Computed values

compound, symmetry, system, method, "bond distance r_Pd–Si (bond with the largest elongation, shear strain 17.5%) [Å]", "bond distance r_Pd–Si (bond with the largest elongation, shear strain 21%) [Å]", "bond distance r_Pd–Si (bond with the largest elongation, shear strain 24.5%) [Å]", "bond distance r_Pd–Si (bond with the largest elongation, shear strain 28%) [Å]"
PdSi, "Pnma, #62", "MnP-type structure, axes b < a < c, in shear on (010) along [100], other stresses relaxed", r2SCAN meta-GGA, 3.025, 3.143, 3.259, 3.373